First-principles data

HISS + transition-state theory with a kT/h prefactor predicts that an N vacancy near the interface of SiO2 on the polar faces of GaN (5.9 Å into the GaN from interface 2, the N face, (000-1), of GaN against SiO2, total charge +2, reaction: H in the N vacancy → the vacancy + H on a nearby anion) (remark: one path at one site in one model; not checked against measurements) has a log10 of the zero-point-corrected forward rate per second (at 125 °C) of -19.2, a log10 of the zero-point-corrected forward rate per second (at 400 °C) of -5.9, a log10 of the zero-point-corrected reverse rate per second (at 125 °C) of -3.9 and a log10 of the zero-point-corrected reverse rate per second (at 400 °C) of 3.2.
r2SCAN + transition-state theory with a kT/h prefactor gives an O vacancy near the interface of amorphous HfO2 on amorphous InGaZn4O7 (6.7 Å into the amorphous InGaZn4O7 from interface 1, total charge 0, reaction: the O vacancy + H2 → 2 H on its cations) (remark: one path at one site in one model; not checked against measurements) a log10 of the zero-point-corrected forward rate per second (at 125 °C) of -4.6, a log10 of the zero-point-corrected forward rate per second (at 400 °C) of 2.8, a log10 of the zero-point-corrected reverse rate per second (at 125 °C) of 5.2 and a log10 of the zero-point-corrected reverse rate per second (at 400 °C) of 8.6.
RPBE + transition-state theory with a kT/h prefactor gives regular indium-oxygen bond near the interface of amorphous Al<sub>2</sub>O<sub>3</sub> on amorphous InGaZnO<sub>4</sub> (3.3 Å into the amorphous InGaZnO4 from interface 2, total charge 0, reaction: In-O + NH3 → In-NH2 + H-O) (remark: one path at one site in one model; not checked against measurements) a log10 of the zero-point-corrected forward rate per second (at 125 °C) of 0.8, a log10 of the zero-point-corrected forward rate per second (at 400 °C) of 6.0, a log10 of the zero-point-corrected reverse rate per second (at 125 °C) of 6.1 and a log10 of the zero-point-corrected reverse rate per second (at 400 °C) of 9.1.
HISS + transition-state theory with a kT/h prefactor predicts that a Si3≡Si• dangling bond near the Si<sub>2</sub>N<sub>2</sub>O/Si(001) interface (1.0 Å into the Si from interface 2, total charge 0, reaction: Si-H → bare Si + H on a nearby anion) (remark: one path at one site in one model; the same calculation in HSE06 missed its lab check) has a log10 of the zero-point-corrected forward rate per second (at 125 °C) of -23.5, a log10 of the zero-point-corrected forward rate per second (at 400 °C) of -8.4, a log10 of the zero-point-corrected reverse rate per second (at 125 °C) of -3.2 and a log10 of the zero-point-corrected reverse rate per second (at 400 °C) of 3.6.
HISS + transition-state theory with a kT/h prefactor predicts that an N dangling bond bonded to two Si, close to the interface of Si<sub>3</sub>N<sub>4</sub> on polar GaN faces (3.3 Å into the amorphous Si3N4 from interface 2, the N face, (000-1), of GaN against Si3N4, total charge 0, reaction: N-H → bare N + H on a nearby anion) (remark: one path at one site in one model; the reactants have a lower arrangement; not checked against measurements) has a log10 of the zero-point-corrected forward rate per second (at 125 °C) of -8.7 and a log10 of the zero-point-corrected forward rate per second (at 400 °C) of 0.3.
HSE06 + transition-state theory with a kT/h prefactor predicts that a Si dangling bond (backed by two Si and one Ge, a centre of the Pb family) near the interface of SiO<sub>2</sub>/Si<sub>0.5</sub>Ge<sub>0.5</sub>(001) strained to Si (0.9 Å into the Si0.5Ge0.5 from interface 1, total charge 0, reaction: Si• + H2 → Si-H + H) (remark: one path at one site in one model; the released atom ends up bonded, not free; the reactants have a lower arrangement; this method missed its lab check) has a log10 of the zero-point-corrected forward rate per second (at 125 °C) of 0.3 and a log10 of the zero-point-corrected forward rate per second (at 400 °C) of 5.7.
r2SCAN + transition-state theory with a kT/h prefactor gives a near-interfacial V_O center in the Al<sub>2</sub>O<sub>3</sub> (amorphous)/β-Ga<sub>2</sub>O<sub>3</sub>(-201) stack (6.0 Å into the β-Ga2O3 from interface 1, total charge +1, reaction: H in the O vacancy → the vacancy + H on a nearby anion) (remark: one path at one site in one model; not checked against measurements) a log10 of the zero-point-corrected forward rate per second (at 125 °C) of -9.2, a log10 of the zero-point-corrected forward rate per second (at 400 °C) of 0.0, a log10 of the zero-point-corrected reverse rate per second (at 125 °C) of 6.7 and a log10 of the zero-point-corrected reverse rate per second (at 400 °C) of 9.5.
r2SCAN + transition-state theory with a kT/h prefactor gives O-vacancy defect near the interface of an amorphous SiO<sub>2</sub> film on amorphous InGaZnO<sub>4</sub> (2.2 Å into the amorphous InGaZnO4 from interface 1, total charge +1, reaction: H in the O vacancy → the vacancy + H on a nearby anion) (remark: one path at one site in one model; may include a change elsewhere in the stack; not checked against measurements) a log10 of the zero-point-corrected forward rate per second (at 125 °C) of -5.0 and a log10 of the zero-point-corrected forward rate per second (at 400 °C) of 2.5.
HSE06 + transition-state theory with a kT/h prefactor gives a Si-centred dangling bond with mixed Si₂Ge back-bonding in HfO<sub>2</sub>/SiO<sub>2</sub>/Si<sub>0.75</sub>Ge<sub>0.25</sub>(001) strained to Si (0.4 Å into the Si0.75Ge0.25 from interface 1, the upper (001) face of Si0.75Ge0.25 against SiO2, total charge +1, reaction: Si-H + H on an anion → bare Si + H2) (remark: one path at one site in one model; the reactants have a lower arrangement; this method missed its lab check) a log10 of the zero-point-corrected forward rate per second (at 125 °C) of 0.4 and a log10 of the zero-point-corrected forward rate per second (at 400 °C) of 5.7.
HISS + transition-state theory with a kT/h prefactor gives a Si dangling bond with back-bonds to two Si and one O near the interface between SiO<sub>2</sub> and Si<sub>0.75</sub>Ge<sub>0.25</sub>(001) pseudomorphic to Si (0.7 Å into the Si0.75Ge0.25 from interface 2, total charge -1, reaction: Si-H → H in one of that atom's back bonds) (remark: one path at one site in one model; a carrier stays in the bands, so the reacting atoms have another charge; the same calculation in HSE06 missed its lab check) a log10 of the zero-point-corrected forward rate per second (at 125 °C) of -13.8 and a log10 of the zero-point-corrected forward rate per second (at 400 °C) of -2.7.
HISS + transition-state theory with a kT/h prefactor gives a near-interface Ge dangling bond backed by three O, GeO<sub>2</sub> on Ge(001) (3.7 Å into the amorphous GeO2 from interface 2, total charge 0, reaction: Ge• + H2 → Ge-H + H) (remark: one path at one site in one model; not checked against measurements) a log10 of the zero-point-corrected forward rate per second (at 125 °C) of 0.1, a log10 of the zero-point-corrected forward rate per second (at 400 °C) of 5.5, a log10 of the zero-point-corrected reverse rate per second (at 125 °C) of 9.9 and a log10 of the zero-point-corrected reverse rate per second (at 400 °C) of 11.4.
r2SCAN+rVV10 + transition-state theory with a kT/h prefactor gives a C dangling bond (backed by three C, a C on a Si site of the top layer) near the interface of SiO2 on the polar faces of 4H-SiC (model 4) (0.9 Å into the 4H-SiC from interface 1, the Si face, (0001), of 4H-SiC against SiO2, total charge 0, reaction: C• + H2S → C-SH + H) (remark: one path at one site in one model; the released atom ends up bonded, not free; not checked against measurements) a log10 of the zero-point-corrected forward rate per second (at 125 °C) of 2.7, a log10 of the zero-point-corrected forward rate per second (at 400 °C) of 7.1, a log10 of the zero-point-corrected reverse rate per second (at 125 °C) of -13.5 and a log10 of the zero-point-corrected reverse rate per second (at 400 °C) of -2.5.
RPBE + transition-state theory with a kT/h prefactor predicts that a regular Hf-O bond near the interface of orthorhombic Hf0.5Zr0.5O2(100) on amorphous SiO2 (0.2 Å into the orthorhombic Hf0.5Zr0.5O2 from interface 1, total charge 0, reaction: among the atoms of Hf-O + H2O, a step that breaks Hf-O, O-Si and O-H and forms O-H) (remark: one path at one site in one model; a more direct path may be much lower; not checked against measurements) has a log10 of the zero-point-corrected forward rate per second (at 125 °C) of 2.8, a log10 of the zero-point-corrected forward rate per second (at 400 °C) of 7.2, a log10 of the zero-point-corrected reverse rate per second (at 125 °C) of 4.3 and a log10 of the zero-point-corrected reverse rate per second (at 400 °C) of 8.0.
r2SCAN + transition-state theory with a kT/h prefactor predicts that an O vacancy near the interface of Al<sub>2</sub>O<sub>3</sub> on cation-terminated In<sub>0.5</sub>Ga<sub>0.5</sub>As(001) (0.1 Å into the In0.5Ga0.5As from interface 1, the upper cation-terminated (001) face of In0.5Ga0.5As against Al2O3, total charge +1, reaction: H in the O vacancy → the vacancy + H on a nearby anion) (remark: one path at one site in one model; not checked against measurements) has a log10 of the zero-point-corrected forward rate per second (at 125 °C) of -4.6, a log10 of the zero-point-corrected forward rate per second (at 400 °C) of 2.8, a log10 of the zero-point-corrected reverse rate per second (at 125 °C) of -3.8 and a log10 of the zero-point-corrected reverse rate per second (at 400 °C) of 3.3.
r2SCAN + transition-state theory with a kT/h prefactor gives a pristine Al–O bond near the a-Al<sub>2</sub>O<sub>3</sub>/bixbyite In<sub>2</sub>O<sub>3</sub>(001) interface (0.4 Å into the amorphous Al2O3 from interface 1, total charge 0, reaction: Al-O + H2 → Al-H + H-O) (remark: one path at one site in one model; the bonds that change differ from those named; not checked against measurements) a log10 of the zero-point-corrected forward rate per second (at 125 °C) of -2.5 and a log10 of the zero-point-corrected forward rate per second (at 400 °C) of 4.0.
HISS + transition-state theory with a kT/h prefactor gives O-vacancy defect near the interface of an amorphous HfO<sub>2</sub> film on amorphous InGaZnO<sub>4</sub> (0.1 Å into the amorphous InGaZnO4 from interface 2, total charge +2, reaction: H in the O vacancy + H on a nearby anion → the vacancy + H2) (remark: one path at one site in one model; the reactants have a lower arrangement; not checked against measurements) a log10 of the zero-point-corrected forward rate per second (at 125 °C) of 4.0 and a log10 of the zero-point-corrected forward rate per second (at 400 °C) of 7.9.